| compound | space group | case | method | remark | result | experimental value |
|---|---|---|---|---|---|---|
| LaIrSiC | No. 129 | - | DFT (PBEsol) | - | enthalpy of formation -0.63 eV atom⁻¹ | - |
| NbIn2 | P4/mmm | - | r²SCAN+D3(BJ) | - | in-plane ρ$_{0}$ × λ (⊥ c) 13.85 10⁻¹⁶ Ω m²; ρ × λ parallel to the c axis 93.47 10⁻¹⁶ Ω m² | - |
| Heusler ScCu2In | Fm-3m | - | DFT-LDA | - | DOS within ~0.2 eV of E$_{F}$ 0.352 states/eV per atom; mean Fermi velocity ⟨v$_{F}$⟩ 6.020 10⁵ m/s | - |
| Pb$_{3}$SnS$_{4}$ | No. 166 | at 8 GPa | SCAN | - | volume 23.2 Å³/atom | - |
| MgSc$_{2}$In | No. 63 | - | HSE06 hybrid DFT | - | lowest optical phonon frequency at Γ (imaginary shown as negative) 60.01 cm^-1 | - |
| Hf$_{2}$SnS$_{4}$Se$_{2}$ | No. 156 | - | rVV10 | - | calculated energy band gap 0.51 eV | - |
| MgAgAl | No. 63 | - | r²SCAN+D3(BJ) | - | DOS within ~0.2 eV of E$_{F}$ 0.272 states/eV per atom | - |
| Cu$_{2}$In | No. 139 | - | PBEsol+D3 | doubtful: it includes the strain energy of another functional's geometry | enthalpy of formation 0.00 eV atom⁻¹ | Cu2In (η, P63/mmc): formation enthalpy = -24 kJ/mol |
| ScLaRu2Sn2 | P4mm | - | HSE06 hybrid DFT | - | DOS within ~0.2 eV of E$_{F}$ 0.427 states/eV per atom | - |
| Ba$_{2}$TiPbO$_{6}$ | No. 225 | - | DFT (PBEsol) | - | Hill-averaged Poisson ratio 0.258; isotropic aggregate V$_{P}$ 5.925 km s⁻¹; isotropic aggregate V$_{S}$ 3.384 km s⁻¹; θ$_{D}$ from elastic constants 465.1 K | - |
| In3GaAlN5 | R3m | - | DFT (PBEsol) | doubtful: the gap is so narrow that the bands may be inverted | CBM effective mass 0.04 m_0 | - |
| RbGeSbBr$_{6}$ | No. 149 | +2% uniaxial strain along [0001], other dimensions held | SevenNet-l3i5 (machine-learned potential) | - | E$_{strain}$ 0.424 meV/atom; uniaxial stress (tension positive) 0.159 GPa | - |
| LaRh$_{2}$Zn$_{4}$ | No. 139 | on the lattice of LaRh2Cu4 | r2SCAN meta-GGA | - | ρ$_{ph}$(300 K) in the ab plane 21.03 μΩ cm; phonon-limited resistivity along the c axis at room temperature 42.98 μΩ cm; electron-phonon coupling constant λ 0.459; 300 K electron mean free path 6.080 nm | - |
| MgScAu2 | P63/mmc | - | HSE06 hybrid DFT | doubtful: it includes the strain energy of another functional's geometry | enthalpy of formation -0.72 eV atom⁻¹ | - |
| Hf$_{3}$TeS$_{2}$H$_{3}$Br$_{3}$ | No. 8 | - | RPA@r²SCAN | - | enthalpy of formation -1.25 eV atom⁻¹ | - |
| Cu$_{2}$GaAl$_{2}$ | No. 164 | - | SevenNet-l3i5 (machine-learned potential) | - | volume 15.1 Å³/atom | - |